Calculations on Ag5VS4F2 (No. 38) with DFT (r2SCAN) yield an elastic stiffness constant C11 of 72.3 GPa, an elastic stiffness constant C12 of 49.9 GPa, an elastic stiffness constant C13 of 45.4 GPa, an elastic stiffness constant C22 of 83.9 GPa, an elastic stiffness constant C23 of 59.5 GPa and an elastic stiffness constant C33 of 70.1 GPa.
With r2SCAN+U and HSE06, we obtain for V3Si2O8 (No. 7) an elastic stiffness constant C44 of 93.0 GPa, an elastic stiffness constant C55 of 92.3 GPa, an elastic stiffness constant C66 of 99.9 GPa, an elastic stiffness constant C15 of -1.2 GPa, an elastic stiffness constant C25 of 2.9 GPa and an elastic stiffness constant C35 of 17.2 GPa.
With r2SCAN+rVV10 and r2SCAN, we obtain for CdZn3Se4 (P-4m2) an elastic stiffness constant C11 of 104 GPa, an elastic stiffness constant C12 of 33.0 GPa, an elastic stiffness constant C13 of 54.5 GPa, an elastic stiffness constant C33 of 86.7 GPa, an elastic stiffness constant C44 of 32.5 GPa and an elastic stiffness constant C66 of 14.8 GPa.
With r2SCAN+U and HSE06, we obtain for NiNb2O6 (No. 150) an elastic stiffness constant C11 of 306 GPa, an elastic stiffness constant C12 of 132 GPa, an elastic stiffness constant C13 of 155 GPa, an elastic stiffness constant C33 of 324 GPa, an elastic stiffness constant C44 of 111 GPa and an elastic stiffness constant C14 of 0.4 GPa.
With DFT (r2SCAN), we obtain for Rb3V5O14 (P31m) an elastic stiffness constant C11 of 132 GPa, an elastic stiffness constant C12 of 70.5 GPa, an elastic stiffness constant C13 of 21.7 GPa, an elastic stiffness constant C33 of 25.7 GPa, an elastic stiffness constant C44 of 17.4 GPa and an elastic stiffness constant C15 of -1.1 GPa.
Calculations on Y3CuGeSe7 (No. 173) with DFT (r2SCAN) yield an elastic stiffness constant C11 of 108 GPa, an elastic stiffness constant C12 of 37.6 GPa, an elastic stiffness constant C13 of 45.0 GPa, an elastic stiffness constant C33 of 54.5 GPa and an elastic stiffness constant C44 of 31.7 GPa.
With r2SCAN+rVV10 and r2SCAN, we obtain for HgZnSe2 (No. 33) an elastic stiffness constant C44 of 16.6 GPa, an elastic stiffness constant C55 of 16.1 GPa and an elastic stiffness constant C66 of 18.7 GPa.
With r2SCAN+rVV10 and r2SCAN, we obtain for TlNb2PS10 (No. 7) an elastic stiffness constant C46 of -0.4 GPa.
With r2SCAN and HSE06, we obtain for Co3VSe2S2 (No. 35) an elastic stiffness constant C44 of 19.3 GPa, an elastic stiffness constant C55 of 14.1 GPa and an elastic stiffness constant C66 of 31.2 GPa.
Calculations on SrZnO2 (No. 152) with DFT (r2SCAN) yield an elastic stiffness constant C11 of 153 GPa, an elastic stiffness constant C12 of 94.4 GPa, an elastic stiffness constant C13 of 74.8 GPa, an elastic stiffness constant C33 of 137 GPa, an elastic stiffness constant C44 of 35.1 GPa and an elastic stiffness constant C14 of 2.6 GPa.
With r2SCAN+U and HSE06, we obtain for K3CrO4 (No. 42) an elastic stiffness constant C11 of 55.2 GPa, an elastic stiffness constant C12 of 34.5 GPa, an elastic stiffness constant C13 of 19.2 GPa, an elastic stiffness constant C22 of 84.6 GPa, an elastic stiffness constant C23 of 18.9 GPa and an elastic stiffness constant C33 of 49.3 GPa.
With DFT (r2SCAN), we obtain for β-Li3PO4 an elastic stiffness constant C44 of 40.4 GPa, an elastic stiffness constant C55 of 51.2 GPa and an elastic stiffness constant C66 of 45.5 GPa.
With DFT (r2SCAN), we obtain for Tb3CuSnS7 (No. 173) an elastic stiffness constant C11 of 117 GPa, an elastic stiffness constant C12 of 41.3 GPa, an elastic stiffness constant C13 of 49.7 GPa, an elastic stiffness constant C33 of 76.9 GPa and an elastic stiffness constant C44 of 32.4 GPa.
Calculations on CsNa2Be6(BO3)5 (C2) with DFT (r2SCAN) yield an elastic stiffness constant C46 of 26.2 GPa.
With r2SCAN+rVV10 and r2SCAN, we obtain for Cu(C4H4N2)(SCN) (P21) an elastic stiffness constant C44 of 10.3 GPa, an elastic stiffness constant C55 of 7.5 GPa, an elastic stiffness constant C66 of 5.5 GPa, an elastic stiffness constant C15 of -1.5 GPa, an elastic stiffness constant C25 of 0.8 GPa and an elastic stiffness constant C35 of -8.1 GPa.
With DFT (r2SCAN), we obtain for α-Bi(SeO3)Cl an elastic stiffness constant C11 of 22.7 GPa, an elastic stiffness constant C12 of 11.8 GPa, an elastic stiffness constant C13 of 20.0 GPa, an elastic stiffness constant C22 of 67.8 GPa, an elastic stiffness constant C23 of 17.2 GPa and an elastic stiffness constant C33 of 49.6 GPa.